Simulation summary

Formula & Case & Theory & Remark & Result \\
\hline
Si–Si bond breaking by HF attack on Si(OH)$_3$-Si(SiH$_3$)$_3$ in water (cluster model for Si) & 3 extra explicit H2O, [etchant] = 1 M, associative pathway & r²SCAN-D4/SMD//B3LYP-D4 & this method missed its lab check & free energy of the pre-reaction complex with respect to the isolated reactants at 25 °C 11.1 kJ mol⁻¹; ΔG$_{TS1}$ relative to the sum of the isolated reactants (Si–F bond making, T = 25 °C) 49.1 kJ mol⁻¹; free energy of intermediate 1 (adduct) at 25 °C with respect to the separated reactants 40.0 kJ mol⁻¹; G(TS2) − G(separated reactants) for the Si–Si bond-breaking step at 25 °C 47.6 kJ mol⁻¹; ΔG of the second intermediate vs. separated reactants (bond broken, new group bound to the center, 25 °C) 20.9 kJ mol⁻¹; Gibbs free energy of the product complex relative to the separated reactants at 25 °C -92.0 kJ mol⁻¹ \\
aqueous H$_2$O$_2$ oxidation of Si–H in Si(SiH$_3$)F$_2$-H with HCl present, a cluster model of Si & 3 additional explicit water molecules, 1 M preassociated etchant, stepwise oxidation & r²SCAN-D4/SMD//B3LYP-D4 & this method missed its lab check & free energy of the pre-reaction complex with respect to the isolated reactants at 25 °C 23.0 kJ mol⁻¹; ΔG(INT) vs. separated reactants (adduct, 25 °C) 44.7 kJ mol⁻¹; Gibbs energy of the second transition state relative to the separated reactants (Si-O forms, H-O forms, Si-H breaks, O-O breaks and H transfer, 25 °C) 56.9 kJ/mol; Gibbs free energy of the product complex relative to the separated reactants at 25 °C -452.3 kJ mol⁻¹ \\
aqueous cleavage of the Si-Si bond of Si(OH)-Si at a corner of a ten-atom cage cut from silicon and capped with H, as on a (111) face (a cluster model of silicon) by water (helped by NH3) & 3 more waters included explicitly, 1 mol dm⁻³ etchant, proceeds directly with no adduct & ωB97M-V/SMD//B3LYP-D4 & this method missed its lab check & free energy of the pre-reaction complex with respect to the isolated reactants at 25 °C 19.2 kJ mol⁻¹; G$_{TS1}$ − ΣG(isolated reactants) at 25 °C (forming Si–O and breaking Si–Si with H transfer) 57.3 kJ mol⁻¹; Gibbs energy with respect to the infinitely separated reactants of the intermediate with the bond cleaved and a new group attached to the centre at 25 °C 40.1 kJ mol⁻¹; relative free energy of the second transition structure (H transfer) at 25 °C, with the sum of the isolated reactants set to zero 54.3 kJ mol⁻¹; Gibbs free energy of the product complex relative to the separated reactants at 25 °C -54.2 kJ mol⁻¹ \\
the aqueous cleavage of the Sn-O bond of Sn(OH)3-OSn(OH)3 (a cluster model of SnO2) by acetic acid & 3 further explicit waters, etchant at 1 mol/L, a path on which the metal first binds the new group & PBE0-D3(BJ)/SMD//B3LYP-D4 & this method missed its lab check; includes the metal's uptake of water; the metal may hold too few waters; forms with a further bridge, which can be much lower, were left out & free energy of the pre-reaction complex with respect to the isolated reactants at 25 °C -69.4 kJ mol⁻¹; ΔG$_{TS1}$ relative to the sum of the isolated reactants (Sn–O bond making, T = 25 °C) -46.5 kJ mol⁻¹; ΔG(INT) relative to isolated reactants (bond unbroken, new metal-bound group other than H₂O, T = 25 °C) -89.7 kJ mol⁻¹; ΔG(separated reactants → TS2) for Sn–O bond cleavage with transfer of hydrogen at 25 °C -47.7 kJ mol⁻¹; Gibbs free energy of the product complex relative to the separated reactants at 25 °C -77.1 kJ mol⁻¹ \\
the aqueous cleavage of the Si-O bond of Si(OH)3-OH by HF2⁻ & 2 further explicit waters, etchant at 1 mol/L, associative path & LC-ωPBE-D3(BJ)/SMD//B3LYP-D4 & this method missed its lab check & free energy of the pre-reaction complex with respect to the isolated reactants at 25 °C 6.6 kJ mol⁻¹; ΔG$_{TS1}$ relative to the sum of the isolated reactants (Si–F bond making, T = 25 °C) 48.4 kJ mol⁻¹; ΔG(INT) vs. separated reactants (adduct, 25 °C) 29.2 kJ mol⁻¹; ΔG(separated reactants → TS2) for Si–O bond cleavage with transfer of hydrogen at 25 °C 48.4 kJ mol⁻¹; Gibbs free energy of the product complex relative to the separated reactants at 25 °C 0.0 kJ mol⁻¹ \\
the aqueous cleavage of the In-As bond of In(OH)2(H2O)-AsH2 (a cluster model of InAs) by HF & no further explicit waters, etchant at 1 mol/L, a path on which the metal first binds the new group & ωB97M-V/SMD//B3LYP-D4 & this method missed its lab check; includes the metal's uptake of water; the metal may hold too few waters & free energy of the pre-reaction complex with respect to the isolated reactants at 25 °C -27.1 kJ mol⁻¹; free energy of transition state TS1 above the separated reactants, transfer of 2 H, 25 °C 67.5 kJ mol⁻¹; ΔG(INT1) relative to the separated reactants, bond intact and no new ligand but water on the metal, 25 °C 26.0 kJ mol⁻¹; free energy of the second transition state (In–F bond formation and hydrogen transfer) with respect to the isolated reactants at 25 °C 48.9 kJ mol⁻¹; Gibbs free energy of the second intermediate (bond intact, new non-water ligand on the metal) relative to the separated reactants at 25 °C 6.7 kJ mol⁻¹; Gibbs free energy of the product complex relative to the separated reactants at 25 °C 21.5 kJ mol⁻¹ \\
Sc–N bond cleavage in ScF$_2$(H$_2$O)-NHSc(OH)$_2$(H$_2$O) (a cluster model of ScN) by HCl in aqueous solution & 3 additional explicit water molecules, 1 M preassociated etchant, incoming ligand binds to the metal first & r²SCAN-D4/SMD//B3LYP-D4 & this method missed its lab check; includes the metal's uptake of water; the metal may hold too few waters; forms with a further bridge, which can be much lower, were left out & free energy of the pre-reaction complex with respect to the isolated reactants at 25 °C -119.1 kJ mol⁻¹; ΔG$_{TS1}$ relative to the sum of the isolated reactants (Sc–Cl bond making, T = 25 °C) -97.4 kJ mol⁻¹; ΔG(INT) relative to isolated reactants (bond unbroken, new metal-bound group other than H₂O, T = 25 °C) -123.3 kJ mol⁻¹; ΔG(separated reactants → TS2) for Sc–N bond cleavage with transfer of hydrogen at 25 °C -76.7 kJ mol⁻¹; Gibbs free energy of the product complex relative to the separated reactants at 25 °C -182.2 kJ mol⁻¹ \\
reaction of NH$_2$OH, via its O atom, with the WO$_3$ cluster model WO$_2$(OH)-OWO$_2$OH that breaks the W–O bond in aqueous solution & 3 additional explicit water molecules, 1 M etchant, pathway in which the metal first binds the incoming group & LC-ωPBE-D3(BJ)/SMD//B3LYP-D4 & this method missed its lab check; includes the metal's uptake of water; the metal may hold too few waters; forms with a further bridge, which can be much lower, were left out & free energy of the pre-reaction complex with respect to the isolated reactants at 25 °C -59.3 kJ mol⁻¹; free energy of TS1 (W–O formation with H transfer) relative to the isolated reactants at 25 °C -44.7 kJ mol⁻¹; ΔG(INT) relative to isolated reactants (bond unbroken, new metal-bound group other than H₂O, T = 25 °C) -75.1 kJ mol⁻¹; Gibbs energy of the W–O cleavage transition state (TS2) at 25 °C measured from the reactants at infinite separation -33.0 kJ mol⁻¹; Gibbs free energy of the product complex relative to the separated reactants at 25 °C -38.1 kJ mol⁻¹ \\